Simulation summary

[HSE12s] LuRhSn [P-62m]: D(E) averaged from about 0.2 eV below to about 0.2 eV above EF = 0.470 states/eV per atom
[DFT-r2SCAN] MgSc₄PdCu₂(11-20) surface [R-3m], t_film = 11.7 Å: D(E) averaged from about 0.2 eV below to about 0.2 eV above EF = 0.823 states/eV per atom
[r²SCAN+SOC] V₆Mo(100) surface [C2/m], t_film = 17.8 Å: D(E) averaged from about 0.2 eV below to about 0.2 eV above EF = 1.376 states/eV per atom
[DFT-r2SCAN] Au₄Si(110) surface [I-42m], t_film = 15.9 Å: D(E) averaged from about 0.2 eV below to about 0.2 eV above EF = 0.150 states/eV per atom
[DFT-r2SCAN] TaNbWSi6 [Fmm2], (100) surface, 4.6 Å film: D(E) averaged from about 0.2 eV below to about 0.2 eV above EF = 0.631 states/eV per atom
[MVS] Pt₅Ni₄, film, in (001) orientation,, thickness ≈ 8 Å, indexed as {210} in the underlying cubic cell: D(E) averaged from about 0.2 eV below to about 0.2 eV above EF = 1.374 states/eV per atom, near-EF spin polarization = -68.89 %, highest spin moment of any atom = 0.961 μ_B
[DFT-PBEsol] Au₄Cu₅Zn, film, in (100) orientation,, thickness t ≈ 13 Å (ordered-cell indices), Hg substitution at the outermost Au sites (remark: doubtful): D(E) averaged from about 0.2 eV below to about 0.2 eV above EF = 0.271 states/eV per atom
[DFT-PBEsol] Nb8Ir [Fmmm], (001) surface, 13.7 Å film: D(E) averaged from about 0.2 eV below to about 0.2 eV above EF = 0.922 states/eV per atom
[DFT-r2SCAN] triiron aluminide, film, in (10-10) orientation,, thickness ≈ 9 Å, indexed as {10-10} in the underlying hexagonal cell, Ni substituted for the outermost Fe: D(E) averaged from about 0.2 eV below to about 0.2 eV above EF = 0.777 states/eV per atom, near-EF spin polarization = -50.63 %, highest spin moment of any atom = 2.679 μ_B
[optPBE-vdW] Ta₃Pt₄ [I4/mmm]: D(E) averaged from about 0.2 eV below to about 0.2 eV above EF = 0.487 states/eV per atom
[DFT-r2SCAN] YPt2GaSi [P4/nmm], (100) surface, 6.2 Å film: D(E) averaged from about 0.2 eV below to about 0.2 eV above EF = 0.597 states/eV per atom
[vdW-DF-C09] Au6Ag5Sn [C2/m], (010) surface, 4.4 Å film (remark: doubtful): D(E) averaged from about 0.2 eV below to about 0.2 eV above EF = 0.386 states/eV per atom